Computed values

[r²SCAN ΔSCF on r²SCAN+rVV10 geometries] fluorinated β-Ga2O3(010), with 2.9 terminal F and 8.7 bridging F per nm², surface Ga atom (bonded to 2 O and 2 F, and to Cl of the adsorbate; 1.2 Å below the adsorbate-free surface's top heavy atom) beside reacted HfCl4 (split into Cl3Hf (on F and Ga) and Cl (on Ga)), coverage 0.73 per nm² (remark: its lab check passed, but had no case like this; the surface is metastable, as it has a lower form; other products may be lower): ΔEB(Ga 2p3/2) relative to the substrate line = 0.53 eV, Ga 2p3/2 CLS in the initial-state approximation, relative to the substrate peak = 0.40 eV, Ga 2p3/2 core-level shift from the substrate line (final-state part only) = 0.13 eV
[PBEsol ΔSCF on r²SCAN+rVV10 geometries] clean GaAs(110) surface, surface Ga atom (bonded to 3 As, and to N of the adsorbate; 0.1 Å below the adsorbate-free surface's top heavy atom; one of 2 alike) beside the adsorbed product of the step Ti(NMe2)4 → Ti(NMe2)3* + NMe2*, adsorbed at a surface density of 0.74 × 10¹⁴ per cm² (remark: its lab check passed, but had no case like this; the product may have lower forms): ΔEB(Ga 2p3/2) relative to the substrate line = -0.22 eV
[r²SCAN ΔSCF on r²SCAN+rVV10 geometries] hydroxylated monoclinic (-111) HfO2 with surface densities of 2.3 × 10¹⁴ cm⁻² terminal OH, 2.3 × 10¹⁴ cm⁻² bridging OH and 2.3 × 10¹⁴ cm⁻² H2O, Ga atom (in C2H6Ga; bonded to 2 C, and to 2 O of the surface) of the adsorbed product of the step O-H* + GaMe3 → O-GaMe2* + CH4, adsorbed at a surface density of 0.76 × 10¹⁴ per cm² (remark: not checked against measurements; the product may have lower forms): Ga 2p3/2 BE shift vs. Ga with 3 C neighbors in gaseous Me3Ga = -1.32 eV, initial-state term of the Ga 2p3/2 BE shift, ref. Ga bonded to 3 C in gaseous GaMe3 = -0.41 eV, Ga 2p3/2 final-state shift ΔEfs, referenced to Ga bonded to 3 C in the free TMGa molecule = -0.91 eV
[HSE06 ΔSCF on r²SCAN+rVV10 geometries] clean GaN(10-10) surface, surface Ga atom (bonded to 3 N, and to N of the adsorbate; level with the adsorbate-free surface's top heavy atom; Ga-N 1.91 to 1.96 Å, Ga-adsorbate N 2.03 Å) beside the adsorbed product of the step NH3 → NH2* + H* (NH3 dissociates at a bond to H), adsorbed at a surface density of 1.01 × 10¹⁴ per cm² (remark: its lab check passed, but had no case like this; the product may have lower forms): ΔEB(Ga 2p3/2) relative to the substrate line = 0.86 eV